First-principles data

vdW-DF-C09 predicts that β-vanadium pentoxide (No. 11) (biaxially strained by -1% in the (001) plane) (remark: doubtful) has a hole mass (harmonic mean over directions) of 2.486 m_e.
mBEEF gives Pd₂TeSeO₆ (No. 8) (-1% [010] uniaxial strain) a hole mass (harmonic mean over directions) of 2.289 m_e.
LDA predicts that VS₂H (No. 160) (+3% [11̄00] uniaxial strain) has a hole mass (harmonic mean over directions) of 1.880 m_e.
MS2 predicts that AlCdAgTe₃ (No. 8) (remark: doubtful) has a hole mass (harmonic mean over directions) of 0.636 m_e.
MVS predicts that ZrSnSSe₃ (No. 11) has a hole mass (harmonic mean over directions) of 0.821 m_e.
PBEsol gives Al₂GaP₂As (No. 156) a hole mass (harmonic mean over directions) of 0.239 m_e.
GLLB-SC gives beta-acetonitrile (C₂H₃N) (No. 36) (at a pressure of 4 GPa) a hole mass (harmonic mean over directions) of 1.482 m_e.
PBEsol gives gamma-TeO2 (P212121) (+2.25% shear strain between [010] and [100]) a hole mass (harmonic mean over directions) of 2.997 m_e, an energy relative to the unstrained cell of 0.685 meV/atom and a shear stress of 0.644 GPa.